DFT results

transition-state theory with Eckart tunneling on ωB97M-V//ωB97X-D3(BJ) predicts that the gas-phase addition OsO4 + Si2H6 → OsO2(SiH3O)2 (remark: not checked against measurements; may be far slower at low pressure) has a log10 of the reaction efficiency k/k$_{coll}$ at 100 °C in the high-pressure limit of -14.5, a log10 of the reaction efficiency k/k$_{coll}$ at 200 °C in the high-pressure limit of -12.4, a log10 of the reaction efficiency k/k$_{coll}$ at 300 °C in the high-pressure limit of -11.0 and a log10 of the reaction efficiency k/k$_{coll}$ at 400 °C in the high-pressure limit of -10.0.

r²SCAN gives the I1 stacking fault on (0001) in ZnO (P63mc) (repeated every 50 Å) (remark: not checked against measurements) a calculated band-gap shrinkage of 0.021 eV, a valence band maximum relative to that of the perfect crystal of 0.011 eV and a CBM shift relative to the perfect crystal of -0.010 eV.

BEEF-vdW + harmonic transition-state theory on rescaled rev-vdW-DF2 geometries and vibrations gives inward hopping of N at the Rh (100) facet (1.7 N atoms/nm², from its most stable site up to 2.15 Å deep to that 2.15 to 4.3 Å deep) a log₁₀ k (T = 200 °C, k in s⁻¹) of -6.5, a log₁₀ k (T = 300 °C, k in s⁻¹) of -3.1 and a log₁₀ k (T = 400 °C, k in s⁻¹) of -0.7.

LC-ωPBE-D3(BJ)/SMD//B3LYP-D4 gives Ge-Te bond breaking by HF(aq) in GeTe modeled as a GeH$_2$(OH)-TeGeH$_3$ cluster (3 further explicit waters, etchant at 1 mol/L, an alternative to the lowest path found, associative path) (remark: this method missed its lab check) a maximum Gibbs energy rise from the reactants or any minimum to a later transition state at 25 °C of 65.3 kJ/mol.